First-principles data

A (100) slab of Hg3SSe2 in Cmc2_1 (thickness t = 12.8 Å) was studied in hybrid DFT (HSE06) (remark: doubtful: it includes the strain energy of another functional's geometry), where its E_surf equals 0.10 J m⁻².

A (11-20) slab of Ta2V2CN3 in P3m1 (thickness t = 7.8 Å) was studied in HSE12 (remark: doubtful: it includes the strain energy of another functional's geometry), where its E_surf equals 1.30 J m⁻².